Calculated properties

r2SCAN+rVV10 run on hexagonal SnSr₂Na₄As₄ (P6₃cm, hexagonal) finished: net magnetization = 0.00 μB/atom
r2SCAN+rVV10 run on KHSO4·H2O (P1) finished: net magnetization = 0.00 μB/atom